Calculated properties

[r2SCAN] La4Bi3 [I-43d]: calculated density = 8.05 g/cm^3, E_hull (compound itself excluded from the hull) = 23 meV/atom, E_coh per atom = 4.34 eV atom⁻¹, D(E_F) = 0.59 per eV per atom